DFT results

Q: What does HSE06 hybrid DFT give for powellite (calcium molybdate)?
A: The hole effective mass mh* harmonically averaged over directions is 2.126 m₀.

Q: What does r2SCAN meta-GGA give for Na2SiO3 [Cmc21] (remark: doubtful)?
A: The hole effective mass mh* harmonically averaged over directions is 3.267 m₀.

Task: estimate the DFT (PBEsol) result for Ba2SrMgSe2S2 [Pm, monoclinic] (m/n superlattice, m = 3, n = 3).
Answer: hole effective mass mh* harmonically averaged over directions 0.526 m₀

Q: What does DFT-LDA give for Ba2LiCuAs2 [C2/m, monoclinic] (m/n superlattice, m = 1, n = 1)?
A: The hole effective mass mh* harmonically averaged over directions is 0.344 m₀.